DFT results

With TPSS, we obtain for HfVO4 (P-421m) (no spin) (remark: doubtful: it includes the strain energy of another functional's geometry) an energy relative to the ferromagnetic start of 221.7 meV per V atom.